{"compound": "MgZnO2", "space_group": "R3m, rhombohedral", "system": "+3% biaxial strain in the (0001) plane, other dimensions held", "method": "PET-OMat-S+D3(BJ) (machine-learned potential)", "total energy per atom referenced to zero strain [meV per atom]": 19.32, "mean in-plane stress σ_∥ (positive = tensile) [GPa]": 8.089}
{"compound": "Ga2AlAs3", "space_group": "Imm2, orthorhombic", "system": "+1% uniaxial strain along [010]", "method": "PET-OMAD-S (machine-learned potential)", "total energy per atom referenced to zero strain [meV per atom]": 0.650, "uniaxial tensile stress (negative in compression) [GPa]": 0.931}
{"compound": "cubic lanthanum aluminate", "space_group": "Pm-3m, cubic", "system": "+0.8% biaxial strain in the (001) plane", "method": "PBEsol+D3(BJ)", "total energy per atom referenced to zero strain [meV per atom]": 1.764, "mean in-plane stress σ_∥ (positive = tensile) [GPa]": 3.279}
{"compound": "SnMgSTe", "space_group": "R3m, rhombohedral", "system": "-1% biaxial strain in the (0001) plane", "method": "rev-vdW-DF2", "total energy per atom referenced to zero strain [meV per atom]": 1.400, "mean in-plane stress σ_∥ (positive = tensile) [GPa]": -0.867}
{"compound": "Ti2SnO6", "space_group": "C2, monoclinic", "system": "+1% biaxial strain in the (001) plane", "method": "r2SCAN", "total energy per atom referenced to zero strain [meV per atom]": -0.127, "mean in-plane stress σ_∥ (positive = tensile) [GPa]": 0.263}
{"compound": "zirconium silicate", "space_group": "I41/amd, tetragonal", "system": "+0.75% uniaxial strain along [001]", "method": "PBEsol", "total energy per atom referenced to zero strain [meV per atom]": 0.645, "uniaxial tensile stress (negative in compression) [GPa]": 2.698}
{"compound": "In3GaN4", "space_group": "Pm, monoclinic", "system": "+3% shear strain between [001] and [010]", "method": "LDA", "total energy per atom referenced to zero strain [meV per atom]": 2.566, "σ_shear [GPa]": 1.921}
{"compound": "HfZrTi2O8", "space_group": "Pm, monoclinic", "system": "+1.6% biaxial strain in the (001) plane", "method": "SevenNet-l3i5 (machine-learned potential)", "total energy per atom referenced to zero strain [meV per atom]": 2.803, "mean in-plane stress σ_∥ (positive = tensile) [GPa]": 1.473}
{"compound": "WMoSe4", "space_group": "P-3m1, trigonal", "system": "+4.5% biaxial strain in the (0001) plane, other dimensions held", "method": "PBE+D3(BJ)", "total energy per atom referenced to zero strain [meV per atom]": 52.19, "mean in-plane stress σ_∥ (positive = tensile) [GPa]": 8.707}
{"compound": "SnGeC14", "space_group": "P-4m2, tetragonal", "system": "+1% biaxial strain in the (001) plane", "method": "LDA", "total energy per atom referenced to zero strain [meV per atom]": 3.335, "mean in-plane stress σ_∥ (positive = tensile) [GPa]": 7.232}
{"compound": "RhPtO4", "space_group": "Cmmm, orthorhombic", "system": "-1.5% uniaxial strain along [010]", "method": "PBEsol", "total energy per atom referenced to zero strain [meV per atom]": 3.277, "uniaxial tensile stress (negative in compression) [GPa]": -6.259}
{"compound": "Ba2RuTaO6", "space_group": "Fm-3m, cubic", "system": "+3% uniaxial strain along [001], other dimensions held", "method": "PET-OMat-S (machine-learned potential)", "total energy per atom referenced to zero strain [meV per atom]": 9.193, "uniaxial tensile stress (negative in compression) [GPa]": 6.764}